Simulation summary

formula  space group  system  theory  remark  result
α-cristobalite SiO2(101) surface with 4.9 single silanols/nm²  -  etch step (*NH)Si(CH3)3 + HCl(g) → *NH2 + SiCl(CH3)3(g) (HCl breaking the last Si-N back bond), 1.63 nm² cell  HSE06-D3(BJ)//r2SCAN+rVV10  not checked against measurements; a proton is already shared or passed in the adsorbed state  adsorption energy of the pre-reaction complex (negative if exothermic) -0.94 eV
reaction RuCp2* → Ru(Cp)* + (Cp)* on Ru(10-15) precovered with 1.8 (Cp) per nm²  -  1.69 nm² cell  optB88-vdW//rev-vdW-DF2  the same calculation in rev-vdW-DF2 missed its lab check on clean surfaces' barriers; an adsorbate's ring lies on the surface, and has nearly left its metal  activation barrier relative to the adsorbed reactant 0.11 eV
a-GaZnO (Ga:Zn = 1:2)  -  O atom (bonded to 1 Ga and 3 Zn; 3.21 Å from the defect) at an O vacancy holding one H (charge +1; as H on metal; the missing O was bonded to 1 Ga and 2 Zn; nearest metals Ga at 1.7 Å, Zn at 1.9 Å, Zn at 3.3 Å, Zn at 3.3 Å and Ga at 3.3 Å)  r2SCAN  not checked against measurements; a learned potential made the glass; without the cell's charged background, about 0.2 eV higher per unit of positive charge; with the core hole its sign may differ  initial-state chemical shift of the O 1s binding energy from its mean in the defect-free film 0.60 eV; defect-induced initial-state shift in the O 1s binding energy of the same atom 0.12 eV
disilicon dinitride oxide  Cmc2_1, #36  B-on-Si substitution, net spin 2 μB at charge +1 and 1 μB at charge 0  r2SCAN  one charge would lose its carrier to a band; from an extrapolated curve; such barriers missed their lab check, and real ones can be far lower  Marcus barrier height for hole trapping at the defect with charge 0 0.23 eV
free-standing (001)-cut membrane of rutile-structured TiO2 (P42/mnm) comprising 10 cationic layers  -  2×2 cell, with 4 HF taken up on each face per 84 Å² cell  r2SCAN on r2SCAN+rVV10 geometries  not checked against measurements; sensitive to the arrangement of H  vacuum-level difference ΔE_vac between the two sides (absolute value) 0.01 eV
CuInP2Se6 (monolayer, CuInP2S6-type)  -  at +4% biaxial strain, relaxed from a polar start, dipole pointing up  r2SCAN  not checked against measurements  VBM relative to the vacuum level above -5.803 eV; energy of the conduction band bottom with the top-side vacuum level set to zero -4.818 eV
wurtzite GaN  P63mc  Mg on Ga's site next to P on N's site, charge 0, spin 1/2, about C3v symmetry, nucleus: Ga with 3 N at 1.92 to 1.95 Å and 1 P at 2.23 Å, 2.23 Å from the atom with the most spin, mean of 3 alike  DD-PBE0 on HSE06 geometries  the sign means little, as η is near 1  C_Q(⁶⁹Ga) 11.2 MHz
Pb-doped CaTiO3 perovskite (6 Pb replacing Ca per 8 f.u.)  -  one quasi-random cell, stress-free, space group Pmm2, pseudocubic axes a ≤ b ≤ c, single domain at 0 K and fixed strain  r2SCAN+rVV10 with PBEsol's Born charges and ε∞  this method missed its lab check; functionals give different forms of the perovskite cell; the cell is polar, so this may be a frozen ferroelectric's response; r2SCAN+rVV10 overestimates undoped CaTiO3's permittivity  mean static relative permittivity 45.7; static dielectric constant along a 58.0; static permittivity ε_b 58.7; total (ionic + electronic) dielectric constant in the c direction 20.4